First-principles data

* Ru3Co6Cu5 [P3m1], Au substituting for Ru (site 2 of 3), 11.1% Au: DFT (PBEsol) DOS within ~0.4 eV of EF 0.942 states/eV per atom, spin polarisation in the vicinity of the Fermi level -23.35 %, highest spin moment of any atom 1.638 μ_B
* MoVSn2S8 [P3m1]: rVV10 cell length a 3.448 Å, c 24.20 Å
* (110) Ba8ZnGa2 surface [C2/m], film thickness 11.0 Å: PET-MAD-S 1.6 (machine-learned potential) surface energy 0.40 J m⁻²
* BaMgAsF, thin film exposing the (100) face, thickness t ≈ 11 Å (ordered-cell indices): HISS calculated direct band gap 2.174 eV
* calcium pyrotantalate [Fd-3m], As_O (next to 4 Ca), 1 out of 28: hybrid DFT (HSE06) calculated largest energy gap near the Fermi level 1.719 eV, calculated HOMO-LUMO gap 0.000 eV, net spin magnetic moment per cell 1 μ_B, highest spin moment of any atom 0.397 μ_B
* (110) NbNi4Al5 surface [P4/mmm], film thickness 8.1 Å: HISS+SOC DOS within ~0.2 eV of EF 0.345 states/eV per atom
* (110) MgAg8Sn2 surface [C2/m], film thickness 7.9 Å: r2SCAN+rVV10 workfunction 4.28 eV
* (110) Hf3MnN surface [Cmcm], film thickness 6.2 Å: DFT (r2SCAN) (remark: doubtful) net magnetic moment μ 0.24 μB per atom
* Sr2Sb2Te [I4/mmm]: SevenNet-0 (machine-learned potential) GH 8.23 GPa, VRH-averaged elastic modulus E 22.71 GPa, elastic modulus C11 61.67 GPa, elastic modulus C12 27.32 GPa, elastic modulus C13 15.74 GPa, elastic modulus C33 48.51 GPa
* (0001) Ru2Co5 surface [R-3m], film thickness 14.2 Å: DFT (r2SCAN) DOS within ~0.2 eV of EF 0.968 states/eV per atom, spin polarisation in the vicinity of the Fermi level -17.82 %, highest spin moment of any atom 2.039 μ_B
* (11-20) Co4Pd surface [R-3m], film thickness 8.9 Å: DFT (r2SCAN) mean nearest-neighbour (NN) spacing 2.392 Å, slab thickness between the outermost nuclei 8.269 Å, separation of the closest pair of atoms 2.298 Å
* Pt5Pd7 [Cm], Ni_Pd (site 4 of 7), 1 out of 21: PET-OMat-S (machine-learned potential) substitution energy 0.00 eV
* Co3PtNi3 [P63/m], (0001) surface, 10.2 Å film: DFT (PBEsol) workfunction 5.23 eV
* (10-11) Co5Te6 surface [R-3], film thickness 5.4 Å: SG4 workfunction 4.41 eV
* In2SbTe [P4/mmm]: DFT (PBEsol) (remark: without LO-TO splitting) ω_max(Γ) 139 cm^-1
* Li2ZnSiS4 [I-4], (100) surface, 13.8 Å film: HISS conduction band minimum below the vacuum level 3.01 eV
* Ti3InN [Cmmm], As_N, 1 out of 6: DFT (r2SCAN) cell length a 8.634 Å, cell length b 11.69 Å, c 3.174 Å, mean dopant–neighbour distance over the 6 closest atoms 2.391 Å, volume change per atom 4.851 %
* RhNiP [P-62m], (10-10) surface, 5.1 Å film: hybrid DFT (HSE06) (remark: doubtful: it includes the strain energy of another functional's geometry) surface energy 1.73 J m⁻²
* Sn3GeSe4 [Pm], Bi_Se (site 1 of 4), 1 out of 16: hybrid DFT (HSE06) calculated largest energy gap near the Fermi level 0.632 eV, calculated HOMO-LUMO gap 0.000 eV
* PtCdAg3 [Cm]: SOGGA DOS within ~0.4 eV of EF 0.310 states/eV per atom
* (100) MoCr4 surface [I4/m], film thickness 16.1 Å: DFT (r2SCAN) mean nearest-neighbour (NN) spacing 2.436 Å, slab thickness between the outermost nuclei 15.06 Å, separation of the closest pair of atoms 2.288 Å
* (111) Ti3Ga surface [Pm-3m], film thickness 9.2 Å: HISS workfunction 4.32 eV
* TaPtCu4 [F-43m]: HISS (remark: doubtful: the average over energy may be far from the value at the Fermi level itself, and can even change the other way) DOS within ~0.4 eV of EF 0.314 states/eV per atom
* Cd3ZnS2Se2 [Amm2]: WC (remark: doubtful: it includes the strain energy of another functional's geometry) formation enthalpy -0.49 eV per atom